The Sc_i defect in Sc2In4O9 (P-3c1, trigonal) was studied in r²SCAN with HSE06 band edges (remark: further charges may be stable), where its luminescence band width at 300 K for capture of a hole by the defect with charge +2 equals 0.59 eV.